Crystal & Symmetry & Case & experiment & Method & Remark & Surface formation energy [J/m²] \\
\hline
PtNi2Sn4 & R-3m & (0001) surface, 8.9 Å film & - & PET-OMat-S (machine-learned potential) & - & 0.81 \\
calcium aluminum silicide (Ca$_{2}$AlSi) & Amm2 & (010) surface, 11.1 Å film & - & r²SCAN+D3(BJ)-ATM & - & 1.08 \\
zirconium titanium silicide (ZrTiSi) & P4/nmm & (100) surface, 5.6 Å film & - & GGA-PBEsol & - & 2.40 \\
Sr-Au-Al compound Sr$_{3}$Au$_{4}$Al$_{2}$ & C2/m & (010) surface, 6.9 Å film & - & GGA-PBEsol & - & 0.92 \\
ordered In$_{0.25}$Ga$_{0.75}$P$_{0.75}$Sb$_{0.25}$ & P3m1 & (11$\bar{2}$0) surface, 8.1 Å film & - & GGA-PBEsol & - & 0.52 \\
Nb-Ru-Ni-Al compound NbRuNiAl & F$\bar{4}$3m & (110) surface, 6.4 Å film & - & HSE & doubtful: it includes the strain energy of another functional's geometry & 2.03 \\
Hf$_{6}$GeAs$_{2}$ & P$\bar{6}$2m & (10$\bar{1}$0) surface, 18.7 Å film & - & PET-OMat-S (machine-learned potential) & - & 1.45 \\
Ti-Nb-Ru compound Ti$_{3}$NbRu$_{4}$ & P4/mmm & (110) surface, 10.8 Å film & - & HSE & doubtful: it includes the strain energy of another functional's geometry & 2.72 \\
Ru-Ni compound Ru$_{4}$Ni$_{3}$ & C2/m & (001) surface, 7.6 Å film & - & LDA & doubtful: it includes the strain energy of another functional's geometry & 3.28 \\
Ba-Pt-In compound BaPt$_{4}$In$_{6}$ & I$\bar{4}$2m & (001) surface, 14.9 Å film & - & PET-OMat-S (machine-learned potential) & - & 0.83 \\
Pd-Zn compound Pd$_{5}$Zn & P$\bar{6}$2m & (10$\bar{1}$0) surface, 12.3 Å film & - & MS-B86bl & doubtful: it includes the strain energy of another functional's geometry & 1.71 \\
iron oxide (Fe$_{2}$O$_{3}$) & R$\bar{3}$c & (10$\bar{1}$1) surface, 7.8 Å film & Fe2O3 (haematite, R-3c): mean surface energy 1.357 J/m² (surface free energy in vacuo) & BEEF-vdW & doubtful: it includes the strain energy of another functional's geometry & 1.32 \\
PtSbAs & P213 & (001) surface, 6.2 Å film & - & r²SCAN & - & 0.89 \\
Fe-Pt-Al compound Fe$_{2}$Pt$_{3}$Al & Cmmm & (010) surface, 5.8 Å film & - & r²SCAN & doubtful: it includes the strain energy of another functional's geometry & 1.94 \\
Sr4Sb2N & I4/mmm & (100) surface, 10.0 Å film & - & r²SCAN & - & 0.68 \\
Ra2GeO4 & I4/mmm & (001) surface, 13.3 Å film & - & r²SCAN-L & doubtful: it includes the strain energy of another functional's geometry & 0.27 \\
cesium yttrium cadmium bromide (CsYCdBr$_{6}$) & P312 & (11$\bar{2}$0) surface, 3.6 Å film & - & optB88-vdW & doubtful: it includes the strain energy of another functional's geometry & 0.22 \\
Sc-Zn-Al compound Sc$_{2}$ZnAl$_{2}$ & P4/mbm & (100) surface, 6.5 Å film & - & SG4 & doubtful: it includes the strain energy of another functional's geometry & 1.64 \\
ordered LiBr$_{0.5}$I$_{0.5}$ & Cm & (010) surface, 4.3 Å film & - & GGA-PBEsol & - & 0.15 \\
Co-Pt-Ni compound Co$_{3}$PtNi$_{2}$ & P3m1 & (11$\bar{2}$0) surface, 3.8 Å film & - & PET-OMat-S (machine-learned potential) & - & 2.21 \\
BaMg2FeH8 & P-3m1 & (10-10) surface, 7.8 Å film & - & GGA-PBEsol & - & 0.53 \\
ordered W$_{0.625}$Mo$_{0.375}$ & P4/mmm & (110) surface, 4.4 Å film & - & HSE & doubtful: it includes the strain energy of another functional's geometry & 3.38 \\
cubic BaF2 & Fm-3m & (110) surface, 8.7 Å film & BaF2 (Fm-3m): surface energy 0.28 J/m² (experimental) & GGA-PBEsol & - & 0.44 \\
Rb2Au2SeTe & Amm2 & (010) surface, 14.0 Å film & - & PET-MAD-S 1.6 (machine-learned potential) & doubtful: the cells may differ in a second way, such as a distortion that only some of them made, so their differences needn't come from the stated change & 0.17 \\
Sc-Pd-Sn compound Sc$_{2}$Pd$_{2}$Sn & P4/mbm & (100) surface, 7.5 Å film & - & PET-OMAD-S (machine-learned potential) & - & 1.37 \\
Pt-Cu-Zn compound Pt$_{2}$CuZn & I4/mmm & (100) surface, 9.9 Å film & - & r²SCAN & - & 1.86 \\
Pt-Ni-Au compound Pt$_{4}$NiAu & P4/mmm & (101) surface, 10.7 Å film & - & r²SCAN+rVV10 & doubtful: it includes the strain energy of another functional's geometry & 2.15 \\
ordered ZnW$_{0.5}$Mo$_{0.5}$N$_{2}$ & P$\bar{6}$m2 & (11$\bar{2}$0) surface, 4.3 Å film & - & r²SCAN & - & 2.60 \\
KCO$_{2}$H & Cmcm & (010) surface, 10.2 Å film & - & BLYP & doubtful: it includes the strain energy of another functional's geometry & 0.21 \\
rhodium gallium germanide (Rh$_{2}$Ga$_{2}$Ge) & P$\bar{3}$m1 & (10$\bar{1}$0) surface, 3.6 Å film & - & r²SCAN+D3(BJ)-ATM & - & 1.76 \\
Eu$_{2}$O$_{2}$S & P$\bar{3}$m1 & (11$\bar{2}$0) surface, 7.7 Å film & - & HSE & doubtful: it includes the strain energy of another functional's geometry & 1.09 \\
Ba-Pt-Al compound Ba$_{2}$Pt$_{2}$Al & R$\bar{3}$m & (10$\bar{1}$1) surface, 15.0 Å film & - & r²SCAN+D3(BJ) & doubtful: the cells may differ in a second way, such as a distortion that only some of them made, so their differences needn't come from the stated change & 0.94 \\